H/Si(100)-(2×1) (two H per dimer, one on each atom), recoil ejection of SiH from the surface, whole-group recoil of SiH (3 Si-Si bonds to the surface, Si depth 1.39 Å below the highest atom), polar angle 50° from the outward normal, random unblocked azimuth, 1.18 nm² cell, 0 K
functional: r2SCAN
mean Si-Si anchoring bond length, pre-kick: 2.38 Å
r(Si–H) within the group, before the kick: 1.49 Å
pre-recoil total Bader charge of the fragment: -0.01 e